DFT results

r2SCAN+rVV10 predicts that the reaction O-H* + Si2H6 → O-SiH3* + SiH4 (first ligand exchange) on α-cristobalite SiO2(101) with 4.9 single silanols per nm² (1.63 nm² cell) has a Si–O distance for the bond formed in the reaction, in the product of 1.63 angstrom.